Computed values

r2SCAN gives Cl on C's site next to vanadium (V, which isn't a vacancy) on Si's site in 4H-SiC in P63mc (on the quasi-cubic site of C and the quasi-cubic site of Si, net spin 2 μB at charge +2 and 3 μB at charge +1) (remark: the spin is unsure; such energies were too low in their lab check) a vertical emission energy for radiative electron capture at charge state +2 of 0.53 eV, a vertical photoionization energy for electron emission from charge state +1 of 1.45 eV, a vertical PL energy, valence band hole captured by the defect at q = +1 of 1.16 eV and a vertical optical ionization energy, hole to the valence band, initial charge state +2 of 2.07 eV.
DD-r²SCAN predicts that an iron interstitial defect (Fe_i) in baddeleyite-type hafnium oxide (net spin 3 μB at charge +1 and 2 μB at charge 0) (remark: the host also self-traps holes; such values missed their lab check) has a vertical PL energy, valence band hole captured by the defect at q = 0 of 4.14 eV.
HSE06 gives the indium-carbon pair (In_Si–C_Si) in silicon-I (net spin 1 μB at charge 0 and 0 μB at charge -1) (remark: depends on the cell's size; such energies were too low in their lab check) a vertical emission energy for radiative electron capture at charge state 0 of 0.98 eV and a vertical optical ionization energy, hole to the valence band, initial charge state 0 of 0.16 eV.
HSE06 predicts that the hydrogen-fluorine pair (H_i–F_O) in α-alumina (net spin 1 μB at charge +3 and 0 μB at charge +2, in a metastable form at charge +3) (remark: the pair isn't bound at some charges; such energies were too low in their lab check) has a vertical emission energy for radiative electron capture at charge state +3 of 6.42 eV and a vertical optical ionization energy, hole to the valence band, initial charge state +3 of 1.69 eV.
DD-r²SCAN predicts that Mg on Hf's site next to a vacancy of O in HfZrO4 in Pc (on the O site with 2 Hf + 2 Zr neighbours at a mean 2.19 Å, net spin 1 μB at charge -1 and 0 μB at charge -2, in a metastable form at charge -1) (remark: the host also self-traps holes; such values missed their lab check) has a vertical PL energy, valence band hole captured by the defect at q = -2 of 3.81 eV and a vertical optical ionization energy, hole to the valence band, initial charge state -1 of 5.67 eV.